Calculated properties

We ran PBEsol on LuCoGe3 (I4mm) and found that its heat of formation is -0.49 eV per atom.
When HfO2Sc6Zr (No. 8) is calculated with MS0, the heat of formation is -1.22 eV per atom.
When In2NbRu8Sc5 (No. 10) is calculated with HSE06, the heat of formation is -0.62 eV per atom.
When Ge2LuMn2 (No. 139) is calculated with PBEsol, the heat of formation is -0.48 eV per atom.
We ran LDA on RuPtNi3Al5 (P4mm) (remark: doubtful: it includes the strain energy of another functional's geometry) and found that its heat of formation is -0.74 eV per atom.
We ran revTPSS on Cl3LiNa2O3W (No. 146) (remark: doubtful: it includes the strain energy of another functional's geometry) and found that its heat of formation is -1.77 eV per atom.
We ran PBEsol on Yb3Ag2HgGe3 (Imm2) and found that its heat of formation is -0.57 eV per atom.
We ran MACE-MPA-0 (machine-learned potential) on ScRhGa (Pnma) and found that its heat of formation is -0.87 eV per atom.
When Al3CuRh (No. 107) is calculated with PBEsol, the heat of formation is -0.50 eV per atom.
We ran PBEsol on Co5FeZn2 (No. 139) and found that its heat of formation is 0.00 eV per atom.
We ran PBEsol on Nb2Ru3IrCo2 (Pmm2) and found that its heat of formation is -0.24 eV per atom.
When Cu2GaMn (No. 123) is calculated with r2SCAN-L (remark: not the ground state; doubtful: it relaxed to a cell whose proportions differ from the given one's by over 8%), the heat of formation is -0.07 eV per atom.